Calculated properties

adsorbate-free (111) surface of CoSi2 with Si/Co/Si as its top three atomic layers, surface Co atom (bonded to 7 Si, and to N of the adsorbate; 0.6 Å below the adsorbate-free surface's top heavy atom) beside intact adsorbed Co(CO)3(NO), 0.91 nm⁻² coverage by r2SCAN on r2SCAN+rVV10 geometries (remark: at best metastable, as a reacted form is lower) -> Bader charge on Co in the ground state -0.75 e, q_Bader(Co) with the core hole (hole charge included) -0.53 e